| Compound | Symmetry | Case | Theory | Surface energy γ [J/m²] |
|---|---|---|---|---|
| (110)-oriented Mn3Co surface | Fm-3m | 7.9 Å film | DFT (r2SCAN) | 1.80 |
| NiHfAs2 | Pnma | (001) surface, 19.4 Å film | SevenNet-0 (machine-learned potential) | 1.01 |